r2SCAN+U run on CoPt2O6 (P-31m) finished: sizes of spin moments (with spin-orbit coupling, Co) = 2.72 μB, sizes of spin moments (with spin-orbit coupling, Pt) = 0.21 μB, sizes of spin moments (with spin-orbit coupling, O) = 0.24 μB, net spin moment (with spin-orbit coupling) = 4.84 μB per formula unit
r2SCAN run on Y3Cu2Zn (P-3m1) finished: electrons per atom (filled shells, Y 4d) = 2.3, band centre from the Fermi level (filled shells, Y 4d) = -1.93 eV, electrons per atom (filled shells, Cu 3d) = 9.7, band centre from the Fermi level (filled shells, Cu 3d) = -3.14 eV, electrons per atom (filled shells, Zn 3d) = 9.9, band centre from the Fermi level (filled shells, Zn 3d) = -7.30 eV
r2SCAN run on Zr2TiNiPd3As4 (Pm) finished: states at the Fermi level = 0.16 per eV per atom
r2SCAN run on Ni13Pt3 (Amm2) finished: volume = 12 Å³ per atom
r2SCAN run on CaY5 (P-62m) finished: plasma frequency = 1.65 eV, rms Fermi velocity = 2.31 ×10⁵ m/s, resistivity times mean free path = 45.3 ×10⁻¹⁶ Ω m², lowest plasma frequency = 1.04 eV, highest plasma frequency = 1.88 eV, resistivity times mean free path along best axis = 35.9 ×10⁻¹⁶ Ω m²
r2SCAN+U run on Ca6Co3RhO12 (P-1) finished: elastic constant (C24) = 8.9 GPa, elastic constant (C25) = 12.3 GPa, elastic constant (C26) = -1.5 GPa, elastic constant (C34) = 8.6 GPa, elastic constant (C35) = 4.3 GPa, elastic constant (C36) = 10.8 GPa
r2SCAN run on BaAg2In2 (I4/mmm) finished: formation energy = -0.3 eV per atom
r2SCAN run on Mg3Ni2AuIn3 (P-62m) finished: mean Bader charge (Mg) = 1.57 e, mean Bader charge (Ni) = -0.88 e, mean Bader charge (Au) = -2.11 e, mean Bader charge (In) = -0.28 e
r2SCAN run on Ca2PdAu (P4/mmm) (remark: metallic, and in good metals electrons carry most of the heat) finished: electronic thermal conductivity by Wiedemann Franz at 300 K = 67 W/(m K), bulk over shear modulus = 2.32, longitudinal sound speed = 3.59 km/s, transverse sound speed = 1.88 km/s, mean sound speed = 2.10 km/s, Debye temperature = 221 K, minimum lattice thermal conductivity = 0.51 W/(m K)
r2SCAN run on Sr2Pd3ZnGa4 (P-4m2) finished: resistivity times mean free path along worst axis = 27.8 ×10⁻¹⁶ Ω m²
HSE06 run on BaEr2CoO5 (Pnma) (remark: 4f moments left out) finished: sizes of the largest moments within atomic spheres (Co) = 2.51 μB
r2SCAN run on Pt3Zn7 (C2/m) finished: interband ε2 (3 eV) = 10, interband ε2 (5 eV) = 7.7
r2SCAN+U run on RbPb2PuBr8 (P2/m) finished: magnetisation = 0.13 T
r2SCAN run on V6AuAs (Pm-3) finished: formation energy = -0.3 eV per atom
r2SCAN run on ZrAgZnIn (Pmmm) finished: absorption of a small sphere in water (400 to 700 nm) = 16 μm²/μm³, absorption of a small sphere in water (700 to 1350 nm) = 8.6 μm²/μm³
r2SCAN run on NbMoB2 (Pmc21) finished: volume = 11 Å³ per atom